DFT results

Calculations on SrNiAuZn (space group R3m) (on the lattice of SrNiCuZn) with MACE-MPA-0 (machine-learned potential) yield a lowest zone-center optical phonon frequency (negative if imaginary) of 78.11 cm⁻¹.
With DFT-PBEsol, we obtain for ordered Ga0.4Al0.2In0.4Sb (space group #160) an E_form of -0.08 eV per atom.